DFT results

With vdW-DF-C09, we obtain for HfGeZr2O8 [P-42m] (remark: doubtful: it includes the strain energy of another functional's geometry) a formation energy referenced to the Pban phases of HfZrO₄ and GeZrO₄ of -39.58 meV/atom.